{"formula": "NbAl3 (niobium trialuminide)", "sg": "I4/mmm, no. 139", "case": "cleavage along the (100) plane, D022 structure, cut between atomic planes 1.92 Å apart, with Nb and Al outermost on both sides", "xc": "r2SCAN+rVV10 on r2SCAN geometries", "remark": "not checked against measurements", "relaxed W_sep (1×1 cell, total for the two surfaces) [J/m^2]": 4.73, "rigid W_sep (both faces together, unrelaxed) [J/m^2]": 4.81, "critical stress σ_c for rigid cleavage, estimated at the r²SCAN peak-stress opening [GPa]": 32.2}
{"formula": "MgCp2 adsorbed on bare monoclinic ZrO2(-111)", "case": "coverage 0.75 per nm², intact", "xc": "r2SCAN+rVV10", "remark": "partly dissociated, with a bond stretched by over 18%", "surface distortion energy [eV]": 1.37, "adsorbate distortion energy [eV]": 3.02, "adsorbate-surface interaction energy E_int at the adsorbed geometry [eV]": -6.44, "ΔE_c,nl on adsorption (nonlocal dispersion term) [eV]": -0.77}
{"formula": "Ir(111)-(2×2) with 0.25 ML of O in fcc sites", "case": "O atom (in C4O4W; bonded to C; O-C 1.15 Å; one of 3 alike) of reacted W(CO)6 (split into C4O4W (on Ir and O) and 2 × CO (on Ir)), coverage 0.98 per nm²", "xc": "r2SCAN ΔSCF on r2SCAN+rVV10 geometries", "remark": "its lab check passed, but had no case like this; other products may be lower", "O 1s core-electron binding energy (CEBE) from E_F on a scale anchored to one measured line [eV]": 531.74}
{"formula": "Pd3CdO4", "sg": "Pm-3n, no. 223", "case": "r2SCAN structure", "xc": "PBEsol", "remark": "it has a gap, or nearly one, in some functional, so may be no metal", "ballistic conductance per unit area across the (001) plane [×10¹⁵ S/m²]": 0.0921, "ballistic conductance per unit area across the (110) plane [×10¹⁵ S/m²]": 0.0949, "ballistic conductance per unit area across the (111) plane [×10¹⁵ S/m²]": 0.0961}
{"formula": "S at the (3 -4 0)/(2 -11 10) Σ75 asymmetric GB (52.2°) of fcc Cu", "case": "lowest arrangement found, 8.34 solute atoms per nm²", "xc": "RPBE", "remark": "not checked against measurements; the solute changed the boundary's structure; a lower structure may exist", "average segregation energy per solute atom, referenced to the solute's most stable site in bulk Cu (negative = bound) [eV]": -1.02}
{"formula": "Al(N(CH3)2)(CH3)2/Al3Ti(110) (Al-terminated)", "xc": "optB88-vdW//rev-vdW-DF2", "remark": "the same calculation in rev-vdW-DF2 missed its lab check; some starts fell apart, so it may be short-lived", "binding energy to the surface (negative if bound) [eV]": -1.68, "formation energy ΔE_f with respect to solid aluminum and gaseous CH4, NH3 and H2 [eV]": 0.92}
{"formula": "wurtzite Zn0.67Mg0.33O with Li on 8.33% of the cation sites and compensating vacancies on 4.17% of the O sites", "case": "stress-free, one quasi-random Zn28Mg16Li4O46 cell", "xc": "r²SCAN", "remark": "not checked against measurements", "k_t² [%]": 14.1}
{"formula": "near-interface Si dangling bond with three N back-bonds at Si3N4 on both polar faces of GaN", "case": "1.0 Å into the amorphous Si3N4 from interface 2, the N face, (000-1), of GaN against Si3N4, total charge 0, reaction: Si• + H2 → Si-H + H", "xc": "r2SCAN + harmonic transition-state theory", "remark": "one path at one site in one model; the products have a lower arrangement; only H's modes are counted; no tunnelling; not checked against measurements", "KIE (k_H/k_D) of the reverse reaction at 125 °C": 2.0, "KIE (k_H/k_D) of the reverse reaction at 400 °C": 1.7}
{"formula": "Cu at the Σ3 [1-10] symmetric tilt grain boundary with (111) boundary plane in bcc Mo", "case": "1.45 solute atoms per nm²", "xc": "PBEsol", "remark": "the same calculation in r2SCAN missed its lab check", "E_seg at the most stable site (reference: most stable site in bulk Mo, negative = bound) [eV]": -0.98}
{"formula": "LaSi2 (lanthanum disilicide)", "sg": "I4_1/amd, no. 141", "case": "single Si self-diffusion hop by the vacancy mechanism, 2.44 Å jump with fractional vector -0.5, 0, 0.08", "xc": "RPBE", "remark": "not checked against measurements", "migration barrier [eV]": 0.40}
{"formula": "InGaZnO4 (amorphous, low density, 5.24 g/cm³)", "case": "O atom (neighbours Ga at 1.85 Å (which has 4 O), Ga at 1.93 Å (5 O), Zn at 2.12 Å (4 O), In at 2.25 Å (6 O); 3.6 Å from the defect) at an O vacancy (charge 0; the missing O was bonded to 2 In and 1 Ga; nearest metals In at 1.7 Å, In at 1.8 Å, Ga at 2.2 Å, Ga at 2.9 Å and In at 3.4 Å)", "xc": "r2SCAN ΔSCF", "remark": "not checked against measurements; a learned potential made the glass", "ΔE_B(O 1s) with respect to the pristine-film O average [eV]": -0.03}
{"formula": "hydroxylated monoclinic HfO2(-111), with 2.3 terminal OH, 2.3 bridging OH and 2.3 H2O per nm²", "case": "reaction O-H* + SiMe3(NMe2) → O-SiMe3* + HNMe2 (first ligand exchange), 1.31 nm² cell", "xc": "rev-vdW-DF2//r2SCAN+rVV10", "remark": "not checked against measurements; the by-product is still bonded", "relative energy of the adsorbed product state before desorption (separated reactants = 0) [eV]": -0.23}